Simulation summary

LAK run on δ-tantalum mononitride [Fm-3m] finished: average band velocity magnitude at EF = 10.16 10⁵ m/s
SevenNet-0 (machine-learned potential) run on ordered Ge0.375Si0.625 [R3m] finished: volume per atom = 21 Å³/atom
DFT (PBE) run on AlNi6Ge [P4/mmm] finished: unit-cell parameter a = 3.572 Å, lattice parameter c = 7.148 Å, mass density = 8.223 g/cc, avg. NN distance rNN = 2.526 Å, minimum first-shell distance around Ge = 2.526 Å, maximum first-shell Ge–neighbour separation r_max = 2.527 Å
HSE06@PBE run on Y3Ga2Al3N8 [Pm] finished: computed direct band gap = 3.076 eV